Computed values

At the r2SCAN+D3(BJ) level, Cs₆H₄ClF (C2/m, no. 12) shows a lowest optical phonon at the zone centre (negative if imaginary) of 30.48 cm⁻¹, a mean electronic relative permittivity of 2.686 and a long-wavelength refractive index (mean over directions) of 1.639.
At the DFT (PBEsol) level, Sr₂Pt₃ZnSb₄ (P4̄m2, no. 115) shows a lowest optical phonon at the zone centre (negative if imaginary) of -55.44 cm⁻¹.
According to WC, a sheet of MgCl₂ (+1% equibiaxial in-plane strain) has a lowest optical phonon at the zone centre (negative if imaginary) of 153.6 cm⁻¹.
According to MACE-MPA-0+D3(BJ) (machine-learned potential), Sn6H12N3OP (R3m) has a lowest optical phonon at the zone centre (negative if imaginary) of 25.90 cm⁻¹.